{"formula": "reaction of adsorbed Si2H6 with adsorbed I to form adsorbed SiH3SiH2 and HI on the Si-terminated (210) surface of TiSi (lattice constants b < c < a)", "xc": "r2SCAN+rVV10//rev-vdW-DF2", "remark": "the same calculation in rev-vdW-DF2 missed its lab check; an adsorbate has partly split; the barrier may be far too high, as the path may not begin at the reactant's lowest pose; only an estimate, as no saddle converged", "activation barrier from the separately adsorbed reactants [eV]": 2.19}
{"formula": "the reaction Ni(tmeda)Cl2* + H* → Ni(tmeda)Cl* + HCl* on Si-terminated NiSi2(111)", "case": "tmeda: tetramethylethylenediamine", "xc": "optB88-vdW//rev-vdW-DF2", "remark": "the same calculation in rev-vdW-DF2 missed its lab check; a lower path, on which other bonds change too, may exist; only an estimate, as no saddle converged; further bonds break past the saddle", "activation barrier from the separately adsorbed reactants [eV]": 0.81}
{"formula": "step in which adsorbed C2H4 and adsorbed O react to give adsorbed CH2CH and adsorbed OH on Co(0001)", "xc": "rev-vdW-DF2", "remark": "this method missed its lab check", "activation barrier from the separately adsorbed reactants [eV]": 1.14}
{"formula": "reaction Mo(C6H6)2* + O* → Mo(cyclo[CCHCHCHCHCH])(C6H6)* + OH* on Mo(110)", "xc": "r2SCAN+rVV10//rev-vdW-DF2", "remark": "the same calculation in rev-vdW-DF2 missed its lab check", "activation barrier from the separately adsorbed reactants [eV]": 1.41}
{"formula": "the reaction Ir(hfac)* + H* → Ir* + Hhfac* on Ir(211)", "case": "Hhfac: hexafluoroacetylacetone (enol), hfac: hexafluoroacetylacetonate", "xc": "RPBE//rev-vdW-DF2", "remark": "the saddle is only one stage's, and another may be higher; DFT didn't follow the whole path", "activation barrier from the separately adsorbed reactants [eV]": 1.60}
{"formula": "reaction SiCl* + H* → HCl* + Si* on Ru/Si-terminated CsCl-type RuSi(110)", "xc": "r2SCAN+rVV10//rev-vdW-DF2", "remark": "the same calculation in rev-vdW-DF2 missed its lab check", "activation barrier from the separately adsorbed reactants [eV]": 1.81}
{"formula": "surface reaction MoCl5(ads) + H(ads) → MoCl4(ads) + HCl(ads) on Si-terminated hexagonal MoSi2(10-11)", "xc": "rev-vdW-DF2", "remark": "this method missed its lab check; the surface itself rearranges; the saddle is only one stage's, and another may be higher; DFT didn't follow the whole path", "activation barrier from the separately adsorbed reactants [eV]": 1.48}
{"formula": "step in which adsorbed CH2NC(CH3)NC and adsorbed O react to give adsorbed CHNC(CH3)NC and adsorbed OH on Ni(111)", "xc": "r2SCAN+rVV10//rev-vdW-DF2", "remark": "the same calculation in rev-vdW-DF2 missed its lab check", "activation barrier from the separately adsorbed reactants [eV]": 1.00}
{"formula": "reaction Me-amd* + O* → CH3NC(CH2)NCH3* + OH* on Ru(10-11)", "case": "Me-amd: N,N'-dimethylacetamidinate", "xc": "rev-vdW-DF2", "remark": "this method missed its lab check; the barrier may be too low, as DFT didn't follow the whole path", "activation barrier from the separately adsorbed reactants [eV]": 1.31}
{"formula": "step in which adsorbed Rh(CH2CHCH2)(CO)2 and adsorbed O react to give adsorbed Rh(CH2CHCH2)(CO) and adsorbed CO2 on Rh(111)", "xc": "optB88-vdW//rev-vdW-DF2", "remark": "the same calculation in rev-vdW-DF2 missed its lab check; the path may rise further; only an estimate, as no saddle converged", "activation barrier from the separately adsorbed reactants [eV]": 1.69}
{"formula": "step in which adsorbed C2H5 and adsorbed O react to give adsorbed C2H4 and adsorbed OH on Cu(111)", "xc": "rev-vdW-DF2", "remark": "this method missed its lab check", "activation barrier from the separately adsorbed reactants [eV]": 0.58}
{"formula": "*TaBr5 + *AlH2 → *TaBr4 + *AlH2Br on Al-terminated Al3Ta(110)", "xc": "optB88-vdW//rev-vdW-DF2", "remark": "the same calculation in rev-vdW-DF2 missed its lab check; only an estimate, as no saddle converged; the top lies below the separated reactants or products", "activation barrier from the separately adsorbed reactants [eV]": -0.02}